Computed values

PtCo$_2$Sc$_3$ in P4/mmm by r²SCAN → V$_{zz}$ at the Pt nucleus -14.4 ×10²¹ V/m², asymmetry parameter of the electric field gradient at Pt 0.00
Ir$_4$YSi$_2$ in P4$_2$/mnm by r²SCAN → V$_{zz}$ at the Ir nucleus -14.7 ×10²¹ V/m², asymmetry parameter of the electric field gradient at Ir 0.40, Ir quadrupolar coupling constant C$_Q$ (absolute value) 291 MHz, frequency of the uppermost Ir NQR line 149 MHz
HgCeRbSe$_3$ in Cmcm by r²SCAN+rVV10 → V$_{zz}$ at the Hg nucleus -19.3 ×10²¹ V/m², asymmetry parameter of the electric field gradient at Hg 0.26
K3Hg2 in Immm by r²SCAN → V$_{zz}$ at the Hg nucleus 7.46 ×10²¹ V/m², asymmetry parameter of the electric field gradient at Hg 0.59, Hg quadrupolar coupling constant C$_Q$ (absolute value) 69.8 MHz, frequency of the uppermost Hg NQR line 36.9 MHz
OsCuTlCl$_6$ in C2 by r²SCAN+rVV10 → V$_{zz}$ at the Os nucleus -28.1 ×10²¹ V/m², asymmetry parameter of the electric field gradient at Os 0.01, Os quadrupolar coupling constant C$_Q$ (absolute value) 584 MHz, frequency of the uppermost Os NQR line 292 MHz
AuNi$_2$AgO$_4$ in P$\bar{6}$m2 by r²SCAN+U → V$_{zz}$ at the Ni nucleus 0.15 ×10²¹ V/m², Ni quadrupolar coupling constant C$_Q$ (absolute value) 0.606 MHz, frequency of the uppermost Ni NQR line 0.303 MHz
ZnIrCa$_2$ in R3m by r²SCAN+rVV10 → V$_{zz}$ at the Ir nucleus 11.5 ×10²¹ V/m², asymmetry parameter of the electric field gradient at Ir 0.00, Ir quadrupolar coupling constant C$_Q$ (absolute value) 227 MHz, frequency of the uppermost Ir NQR line 114 MHz
ScPtAl2 in Cmcm by r²SCAN → V$_{zz}$ at the Pt nucleus 12.1 ×10²¹ V/m², asymmetry parameter of the electric field gradient at Pt 0.08
HgBeTe2 in P-4m2 by r²SCAN+rVV10 → V$_{zz}$ at the Hg nucleus -10.7 ×10²¹ V/m², asymmetry parameter of the electric field gradient at Hg 0.00, Hg quadrupolar coupling constant C$_Q$ (absolute value) 101 MHz, frequency of the uppermost Hg NQR line 50.3 MHz
GaAg$_2$Ba$_6$ in Fmmm by r²SCAN+rVV10 → V$_{zz}$ at the Ag nucleus 0.45 ×10²¹ V/m², asymmetry parameter of the electric field gradient at Ag 0.95, V$_{zz}$ at the Ga nucleus -0.83 ×10²¹ V/m², asymmetry parameter of the electric field gradient at Ga 0.61, Ga quadrupolar coupling constant C$_Q$ (absolute value) 3.44 MHz, frequency of the uppermost Ga NQR line 1.82 MHz
MnPt4Cu3 in I4/mmm by r²SCAN → V$_{zz}$ at the Pt nucleus 7.97 ×10²¹ V/m², asymmetry parameter of the electric field gradient at Pt 0.14
Au$_2$PdIrBa$_8$ in P2/m by r²SCAN → V$_{zz}$ at the Ir nucleus -4.87 ×10²¹ V/m², asymmetry parameter of the electric field gradient at Ir 0.30, Ir quadrupolar coupling constant C$_Q$ (absolute value) 96.0 MHz, frequency of the uppermost Ir NQR line 48.7 MHz
AuCa$_2$GeSi$_2$ in Fmmm by r²SCAN → V$_{zz}$ at the Au nucleus 33.7 ×10²¹ V/m², asymmetry parameter of the electric field gradient at Au 0.35, Au quadrupolar coupling constant C$_Q$ (absolute value) 445 MHz, frequency of the uppermost Au NQR line 227 MHz, asymmetry parameter of the electric field gradient at Ge 0.58
Cr2IrAl2B2 in Cmmm by r²SCAN → V$_{zz}$ at the Ir nucleus 1.84 ×10²¹ V/m², asymmetry parameter of the electric field gradient at Ir 0.67
Pt$_2$TaTi in P4/mmm by r²SCAN → V$_{zz}$ at the Ta nucleus -1.13 ×10²¹ V/m², asymmetry parameter of the electric field gradient at Ta 0.20
Sn$_2$PtSc$_2$ in C2/m by r²SCAN → V$_{zz}$ at the Pt nucleus -8.15 ×10²¹ V/m², asymmetry parameter of the electric field gradient at Pt 0.89